{"compound": "AlAs (F-43m) with C on 3.12% of the As sites (6.8×10²⁰ cm⁻³)", "system": "periodic array of neutral dopants, at the undoped r2SCAN lattice, site symmetry -43m", "method": "r²SCAN", "remark": "not checked against measurements", "mean nearest-neighbor distance of C [Å]": 2.025, "displacement of C from the lattice site [Å]": 0.00, "mean nearest-neighbor distance of the replaced atom in the undoped host [Å]": 2.459}
{"compound": "cubic BN (F-43m) with C on 1.56% of the B sites (1.3×10²¹ cm⁻³)", "system": "periodic array of neutral dopants, at the undoped r2SCAN lattice, site symmetry 3m", "method": "r²SCAN", "remark": "not checked against measurements", "mean nearest-neighbor distance of C [Å]": 1.605, "shortest nearest-neighbor distance of C [Å]": 1.459, "longest nearest-neighbor distance of C [Å]": 2.043, "displacement of C from the lattice site [Å]": 0.30, "magnetic moment per dopant [μB]": 1, "mean nearest-neighbor distance of the replaced atom in the undoped host [Å]": 1.563}